Simulation summary

Calculations on missing O atom with 2 F atoms added, near the boundary of amorphous SiO<sub>2</sub> on amorphous InGaZnO<sub>4</sub> (a-InGaZnO<sub>4</sub> side of interface 2, d = 3.1 Å) with DFT (r2SCAN) (remark: one site in one model; a lower structure may be missing; not checked against measurements) yield a BE (positive if bound) vs. 2 separate interstitial F 5.1 Å into a-InGaZnO<sub>4</sub>, E<sub>F</sub> set at the a-InGaZnO<sub>4</sub> VBM of 0.89 eV and an E<sub>bind</sub> (>0 if bound) with respect to 2 separate F_i at 5.1 Å inside a-InGaZnO<sub>4</sub>, E<sub>F</sub> at the a-InGaZnO<sub>4</sub> mid-gap of 2.96 eV.